* rhombohedral AgCuS2C2O6F6 in R3: SevenNet-0+D3(BJ) (machine-learned potential) (remark: doubtful: the cell and its end members may not have kept one structure) energy of mixing ΔE_mix (reference states: AgSCO3F3 and CuSCO3F3, both in space group R-3) 0.859 meV atom⁻¹